Simulation summary

Formula, Space group, Functional, Remark, Enthalpy of mixing ΔH_mix from the Pm end members SnGe3TeSe3 and SnPb3TeSe3 [meV/atom]
monoclinic Sn2PbGe5Te2Se6, Cm, HSE06, doubtful: it includes the strain energy of another functional's geometry, -6.928